When the neutral $\mathrm{V_{S}}$ defect in NpS (Pm$\bar{3}$m, No. 221) (32-atom supercell, Np-rich conditions) is calculated with N12 (remark: doubtful: it includes the strain energy of another functional's geometry), the formation energy is 1.7 eV.
We ran SCAN+rVV10 on the neutral $\mathrm{V_{Pb}}$ defect in PbCdSe$_{2}$ (R3m, No. 160) (relative to the pure elements, supercell of 28 atoms) (remark: doubtful) and found that its formation energy is 2.5 eV.
When the neutral $\mathrm{As_{Al}}$ defect (site 1 of 2) in Ga$_{4}$Al$_{2}$PAs$_{5}$ (P1, No. 1) (relative to the pure elements, supercell of 24 atoms) is calculated with HSE06 hybrid DFT (remark: doubtful: it includes the strain energy of another functional's geometry), the formation energy is 2.9 eV.
When a neutral La interstitial in La2Ni4InGa3 (P-4m2) (30-atom cell, from the pure elements) is calculated with r²SCAN+rVV10+SOC (remark: doubtful: it includes the strain energy of another functional's geometry), the formation energy is 2.1 eV.
When the neutral $\mathrm{V_{O}}$ defect (site 1 of 3) in HfSn$_{3}$O$_{8}$ (Immm, No. 71) (relative to the pure elements, supercell of 24 atoms) is calculated with HSE06 hybrid DFT (remark: doubtful: it includes the strain energy of another functional's geometry), the formation energy is 4.6 eV.
We ran DFT-LDA on a neutral S vacancy in Pb6S2SeTe3 (C2/m) (36-atom cell, from the pure elements) (remark: doubtful: it includes the strain energy of another functional's geometry) and found that its formation energy is 2.4 eV.
When a neutral Ga vacancy (next to 2 As, 1 P and 1 Sb) in Ga4PAs2Sb (Amm2) (32-atom cell, from the pure elements) is calculated with r²SCAN-L (remark: doubtful: it includes the strain energy of another functional's geometry), the formation energy is 2.5 eV.
When a neutral Ni vacancy (12-fold site) in TiNi3Si4 (Pmc21) (32-atom cell, from the pure elements) is calculated with DFT-LDA (remark: doubtful: it includes the strain energy of another functional's geometry), the formation energy is 2.0 eV.
We ran r²SCAN+SOC on a neutral Ti vacancy in Ti2RuAl3 (P63/mmc) (36-atom cell, from the pure elements) and found that its formation energy is 2.9 eV.
We ran OFR2 on the neutral $\mathrm{V_{Al}}$ defect (12-fold site) in NbCoAl$_{5}$ (P4/mmm, No. 123) (relative to the pure elements, supercell of 28 atoms) (remark: doubtful: it includes the strain energy of another functional's geometry) and found that its formation energy is 1.0 eV.
We ran r²SCAN+D3(BJ) on the neutral $\mathrm{V_{Ba}}$ defect in Ba$_{6}$Pt$_{2}$Au (P$\bar{3}$1m, No. 162) (relative to the pure elements, supercell of 27 atoms) and found that its formation energy is 2.2 eV.
When a neutral As vacancy (site 3 of 5) in In6As5Sb (C2) (36-atom cell, from the pure elements) is calculated with GGA-PBEsol, the formation energy is 2.4 eV.